Q: What does r²SCAN+rVV10 give for HCHO on partially silylated alpha-cristobalite SiO2(101) with 2.4 OSiMe3 and 2.4 OH per nm² (coverage 0.61 per nm², reacted: C2H5O (with CH3 from the surface, on Si)) (remark: not checked against measurements; one of several forms of this termination; other products may be lower)?
A: The reactive adsorption energy from the gas (negative if exothermic) is -2.40 eV.

Task: estimate the ωB97M-V//r²SCAN+rVV10 result for GaEt3 adsorbed on Si(100)-(2×1), with one F on each dimer atom (coverage 0.85 per nm², reacted: split into GaC4H10F (with F from the surface, unbound) and C2H5 (on Si), 1 Ga-C bond opened) (remark: not checked against measurements; other products may be lower).
Answer: reactive adsorption energy from the gas (negative if exothermic) -1.80 eV

Q: What does rev-vdW-DF2//r²SCAN+rVV10 give for H2O on unpassivated amorphous HfO2 (coverage 0.84 per nm², reacted: split into OH (on Hf) and H (on O), 1 O-H bond opened) (remark: not checked against measurements; one small patch, and a learned potential made the glass; other products may be lower)?
A: The reactive adsorption energy from the gas (negative if exothermic) is -1.66 eV.